Computed values

compound; symmetry; case; functional; energy relative to the unstrained structure [meV atom⁻¹]; average in-plane normal stress (+ tensile, − compressive) [GPa]
ordered Zr0.25Ti0.75O2; Cm; under biaxial strain of +1.5% in the (010) plane; PBEsol; 4.235; 3.872